Computed values

Q: What does r2SCAN+rVV10 give for the reaction O-H* + ZnEt2 → O-ZnEt* + C2H6 (first ligand exchange) on hydroxylated β-Ga2O3(010), with 5.8 terminal OH and 5.8 bridging OH per nm² (1.37 nm² cell)?
A: The length of the new Zn-O bond in the product is 1.95 Å.